amorphous Si2N2O with 1.7 NH2, 3.4 OH and 3.4 NH per nm², etch step (*N)(*O)2SiF + HF(g) → (*O)2SiF2 + *NH (HF breaking the Si-N back bond, with a neighbouring group of the surface as the proton's relay), at the Si that starts bonded to F at 1.59, O at 1.62, O at 1.62 and N at 1.70 Å, whose 1.70 Å bond breaks, 1.18 nm² cell
functional: r²SCAN+rVV10
remark: one patch of a glass that a learned potential made; one site of one small amorphous model; the surface is metastable, as it has a lower form
zero-point correction to the adsorption energy before reaction: 0.09 eV

Rh(EtCp)(cod) adsorbed on Rh(111), cod: 1,5-cyclooctadiene
functional: optB88-vdW//rev-vdW-DF2
remark: the same calculation in rev-vdW-DF2 missed its lab check on binding energies
harmonic free energy of adsorption at 10 Pa (200 °C): -0.30 eV
harmonic free energy of adsorption at 10 Pa (300 °C): -0.02 eV
harmonic free energy of adsorption at 10 Pa (400 °C): 0.26 eV

clean (111) surface of copper, reaction pyridine → C5H4N* + H* (by C-H scission), lateral cell area 0.88 nm², under 10 Pa of gas
functional: transition-state theory on optB88-vdW//r²SCAN+rVV10
remark: r2SCAN+rVV10 missed its lab check on sticking probabilities
Arrhenius activation energy of the reaction from the adsorbed state (250 °C): 1.10 eV
log10 of the rate constant of the reaction from the adsorbed state in s⁻¹ (250 °C): 2.0
log10 of the reverse rate constant in s⁻¹ (250 °C): 6.1
log10 of the reaction probability per collision (250 °C): -7.4

Si(100)-(2×1), with one H on each dimer atom, C atom (in C2H6Ga; bonded to 3 H and Ga; one of 2 alike) of reacted GaMe3 (split into C2H6Ga (on Si) and CH3 (on Si)), coverage 0.85 per nm²
functional: r²SCAN+rVV10
remark: other products may be lower
bond length C-H: 1.09 Å
bond length C-Ga: 1.97 Å
height above the adsorbate-free surface's top heavy atom: 3.5 Å

Si in place of one Ru atom 4.2 Å below the Ru(0001) surface
functional: r²SCAN+rVV10 on rescaled rev-vdW-DF2 geometries
remark: the same calculation in rev-vdW-DF2 missed its lab check on pure metals
substitution energy (Si taken from solid Si, Ru returned to solid Ru): -0.35 eV

methylated amorphous SiO2 (a model of SiOCH), with 2.8 Si-CH3 and 1.4 OH per nm², reaction C-H* + RuO4 → C-(RuO4·H)* at a full inhibitor layer of butanoic acid (bound by nPrCOOH + OH* → C4H7O2* + H2O; 0.7 per nm²), 1.45 nm² cell
functional: r²SCAN+rVV10
remark: one patch of a glass that a learned potential made; the slab may have a lower form
reacting H-O distance at the transition state: 1.13 Å
reacting O-C distance at the transition state: 2.29 Å
reacting C-H distance at the transition state: 1.47 Å

amorphous InGaZnO4, O atom (bonded to 2 In, 1 Ga and 1 Zn; 2.75 Å from the defect) at an O vacancy holding two H (charge +2; as one H on metal and a hydroxyl; the missing O was bonded to 3 In; nearest metals In at 2.0 Å, In at 2.1 Å, In at 2.3 Å, Zn at 3.1 Å and In at 3.2 Å)
functional: r2SCAN
remark: not checked against measurements; a learned potential made the glass; without the cell's charged background, about 0.2 eV higher per unit of positive charge; with the core hole its sign may differ
initial-state O 1s binding-energy shift (relative to its element's mean in the defect-free film): 0.35 eV
initial-state O 1s binding-energy shift (relative to the same atom without the defect): 0.00 eV

wurtzite CoO(0001) with 5.7 bridging OH per nm² (a model of cobalt's native oxide), reaction O-H* + Hf(NMe2)4 → O-Hf(NMe2)3* + HNMe2 (Hf(NMe2)4 = tetrakis(dimethylamido)hafnium) at a full inhibitor layer of acetic acid (bound by AcOH + OH* → C2H3O2* + H2O; 5.7 per nm²), less one molecule per cell,, 1.40 nm² cell, gas at 10 Pa
functional: transition-state theory on rev-vdW-DF2//r²SCAN+rVV10
remark: not checked against measurements; this method nearly closes the oxide's gap; with estimated vibrations
log10 of the net rate per site in s⁻¹, ignoring competing reactions (150 °C): -16.3
log10 of the net rate per site in s⁻¹, ignoring competing reactions (250 °C): -14.6
log10 of the net rate per site in s⁻¹, ignoring competing reactions (350 °C): -13.4

HfZrO₄ (HZO) (space group Pc, no. 7), Mn replacing Hf, net spin moment: 3 μB for charge 0, 4 μB for charge -1
functional: DD-r²SCAN + one-dimensional multiphonon theory with HSE06 coupling
remark: the host also self-traps holes; near or past the s-wave limit, so it only shows fast capture; such values missed their lab check badly, and real capture can be far faster
direct multiphonon capture cross-section at 300 K (hole capture at charge -1): 2e-15 cm²

rearranged OH-bearing amorphous Al₂O₃ surface at an adsorbed HF coverage of 1.8 nm⁻², 1.11 nm² slab cell
functional: r²SCAN+rVV10
remark: a rebuilt layer, which a real surface needn't reach; one patch of a glass that a learned potential made
mean Bader charge before the modification (surface O bonded to 1 H of the added atoms): -1.56 e
mean Bader charge after the modification (surface O bonded to 1 H of the added atoms): -1.37 e
mean length of the intact back bonds to Al before the modification (surface O bonded to 1 H of the added atoms): 1.959 Å
mean length of the intact back bonds to Al after the modification (surface O bonded to 1 H of the added atoms): 1.864 Å

4H-SiC (P63mc) with Ga on 2.08% of the Si sites (1.0×10²¹ cm⁻³), periodic array of neutral dopants, site beside 4 C (hexagonal), at the undoped r2SCAN lattice, site symmetry 3m, no spin-orbit coupling
functional: LAK on r²SCAN geometries
remark: not checked against measurements; another form is close in energy, and other methods may prefer it
shift of the valence band edge on doping (aligned at the host's cores): 0.098 eV
spectral weight kept by the valence band edge: 90 %
share of the valence band edge on Ga: 3.1 %
shift of the conduction band edge on doping (aligned at the host's cores): 0.077 eV
spectral weight kept by the conduction band edge: 99 %
share of the conduction band edge on Ga: 0.7 %

SiH₃F* → SiH₃* + F* step on the Si-terminated RhSi(011) slab (MnP prototype, axes b < a < c)
functional: harmonic transition-state theory on rev-vdW-DF2
remark: this method missed its lab check on barriers; only an estimate, as no saddle converged
log10 of the forward rate constant in s⁻¹ (200 °C): 11.3
log10 of the forward rate constant in s⁻¹ (300 °C): 11.6
log10 of the forward rate constant in s⁻¹ (400 °C): 11.8
log10 of the backward rate constant in s⁻¹ (300 °C, per site at unit coverages): 3.0
log10 of the reaction probability per collision from the gas (300 °C): -0.1

amorphous In-Zn oxide (In:Zn = 5:1), In atom (bonded to 6 O; to 5 O without the defect; 2.64 Å from the defect) at interstitial H (charge -1; as a hydroxyl; nearest metals Zn at 2.5 Å, In at 2.6 Å, In at 2.8 Å, In at 2.9 Å and In at 2.9 Å)
functional: r2SCAN
remark: such values missed their lab check, which had only other elements; a learned potential made the glass; it may ionize in a larger cell; metals trap two of the electrons, and in HSE06 such forms are almost never as stable as charge +1; includes a lasting rearrangement of the glass
quadrupole coupling C_Q of ¹¹⁵In: 136 MHz
field-gradient asymmetry η: 0.41

3R-MoS2 (space group R3m), Fe on Mo's site
functional: r²SCAN+rVV10
remark: this charge state isn't settled
Bader charge of the Fe atom (defect charge 0): 0.88 e

CH₃Cl* dissociation to CH₃* + Cl* on the CoSi₂(110) surface exposing both Co and Si
functional: harmonic transition-state theory on r²SCAN+rVV10//rev-vdW-DF2
remark: the same calculation in rev-vdW-DF2 missed its lab check on barriers
log10 of the forward rate constant in s⁻¹ (200 °C): 3.1
log10 of the forward rate constant in s⁻¹ (300 °C): 4.9
log10 of the forward rate constant in s⁻¹ (400 °C): 6.1
log10 of the backward rate constant in s⁻¹ (300 °C, per site at unit coverages): -7.2
log10 of the reaction probability per collision from the gas (300 °C): -5.3

gas-phase reaction Ti(MeCp)Et3 → Ti(MeCp)HEt2 + C2H4
functional: transition-state theory on ωB97M(2)//PBE0-D3(BJ)
remark: not checked against measurements
log10 of the high-pressure rate constant in s⁻¹ (200 °C): -1.9
log10 of the high-pressure rate constant in s⁻¹ (300 °C): 0.7
log10 of the high-pressure rate constant in s⁻¹ (400 °C): 2.5

dissociation of CO₂* into CO* and O* on the Si-terminated (112) surface of tetragonal MoSi₂ precovered with 7.3 O atoms/nm², slab cell with a surface area of 1.24 nm²
functional: rev-vdW-DF2
remark: this method missed its lab check on clean surfaces' barriers; the layer has a lower arrangement that the search missed; the surface itself rearranges; counts from the reactant's rearranged layer; the top may be too high, as its layer is in a higher form than the reactant's; may include a further rebuilding of the surface; only an estimate, as no saddle converged
energy of the transition state less that on the clean surface, both relative to the gas: -0.63 eV

insertion reaction SiH₂Cl₂ + SiF₂ → SiHCl₂SiHF₂ in the gas phase
functional: ωB97M-V//ωB97X-D3(BJ)
Eckart tunneling factor at the highest transition state (100 °C): 1.1
Eckart tunneling factor at the highest transition state (200 °C): 1.1
Eckart tunneling factor at the highest transition state (300 °C): 1
Eckart tunneling factor at the highest transition state (400 °C): 1

gas-phase dissociation GeHEt2 → GeHEt + C2H5
functional: CCSD(T)//ωB97X-D3(BJ)
remark: not checked against measurements
bond dissociation energy at 0 K: 1.99 eV

GaN(0001), with H on three in four of the top Ga atoms, surface Ga atom (bonded to 3 N; 0.5 Å below the surface's top heavy atom; one of 3 alike)
functional: r²SCAN+rVV10
remark: the slab has an unscreened polarization field
bond length Ga-N: 1.88 Å

In₃AlAs₄ (space group P-43m, no. 215), Sb replacing In, atomically ordered alloy
functional: DD-RSH-CAM
emission width at 300 K (hole capture at charge +1): 0.25 eV

surface reaction CH₂NH_ads → CHNH_ads + H_ads on single-crystal Ir(111)
functional: rev-vdW-DF2
remark: not checked against measurements
reaction energy (each species adsorbed separately): -0.17 eV

pyridine adsorbed on bare θ-TaN(0001), ending in Ta, molecular adsorption, coverage 1.12 nm⁻²
functional: rev-vdW-DF2
remark: the same calculation in r2SCAN+rVV10 missed its lab check; the surface is metastable, as it has a lower form
adsorption energy (negative if bound): -3.89 eV

gaseous tetrakis(dimethylamido)titanium (Ti(NMe2)4), C atom (bonded to 3 H and N; one of 8 alike), free molecule
functional: PBEsol ΔSCF on r²SCAN+rVV10 geometries
core-level C 1s binding energy (from the vacuum level, calibrated to one measured line): 290.75 eV
core-level C 1s binding-energy shift (relative to C bonded to 4 H in gaseous CH4): -0.09 eV